Computed values

compound	space group	method	static dielectric constant
CuAuIn2S4	Fmm2, orthorhombic	r²SCAN	12